Calculated properties

defect chalcopyrite HgGa2Te4 by r²SCAN => modulus of rigidity (G) 18 GPa, Young's modulus 45 GPa
Sc4FeAl3 in P4/mmm by r²SCAN => modulus of rigidity (G) 37 GPa, Young's modulus 97 GPa
KBeAsO4 in I-4 by r²SCAN => modulus of rigidity (G) 23 GPa, Young's modulus 63 GPa
NiPdTe in Pnma by GGA-PBEsol => modulus of rigidity (G) 45 GPa, Young's modulus 121 GPa
Sr3Ge2O7 in I4/mmm by r2SCAN+rVV10 => modulus of rigidity (G) 98 GPa, Young's modulus 244 GPa
VAu5 in C2/m by r²SCAN => modulus of rigidity (G) 33 GPa, Young's modulus 91 GPa
ordered GdIn0.125Al0.875O3 in P-1 by r²SCAN => modulus of rigidity (G) 108 GPa, Young's modulus 273 GPa
Ag8Hg3PdGe4Te8S8 in C2 by r2SCAN+rVV10 => modulus of rigidity (G) 13 GPa, Young's modulus 37 GPa
Tb6PdSe5 in C2/m by r²SCAN => modulus of rigidity (G) 44 GPa, Young's modulus 111 GPa
jadeite (NaAlSi2O6) in C2/c by r2SCAN+rVV10 => modulus of rigidity (G) 90 GPa, Young's modulus 223 GPa; vs measured: shear modulus = 84 GPa (clinopyroxene)
SrTiTeO6 in P-31c by r²SCAN => modulus of rigidity (G) 47 GPa, Young's modulus 123 GPa
Tl2MgSe2 in R-3m by r2SCAN+rVV10 => modulus of rigidity (G) 15 GPa, Young's modulus 37 GPa